Q: What does rVV10 give for Sn3S2Se2Te2 (P3m1)?
A: The bulk modulus B0 is 31 GPa.

Task: estimate the LDA result for Ga2Al2As3Sb (No. 35).
Answer: bulk modulus B0 70 GPa

Q: What does PET-MAD-S 1.6+D3(BJ) (machine-learned potential) give for Cd2HgZn3S6 (No. 156)?
A: The bulk modulus B0 is 67 GPa.

Task: estimate the PBEsol result for CaZn2Cu4 (I4/mmm).
Answer: bulk modulus B0 99 GPa

Q: What does LDA+SOC give for KRbNaInF6 (No. 216)?
A: The bulk modulus B0 is 53 GPa.

Q: What does PBEsol give for Mg6SnO8 (No. 225)?
A: The bulk modulus B0 is 131 GPa.

Task: estimate the PBEsol result for Ti3W3Al2C4 (No. 164).
Answer: bulk modulus B0 207 GPa

Task: estimate the PBEsol result for YTaN2O (No. 46).
Answer: bulk modulus B0 225 GPa